DFT results

| Compound | Space group | Functional | Remark | Mixing energy relative to TaCo2 and NbCo2 in the P63/mmc structure [meV/atom] |
|---|---|---|---|---|
| orthorhombic ordered Ta0.25Nb0.75Co2 | No. 44 | r2SCAN | doubtful | 0.358 |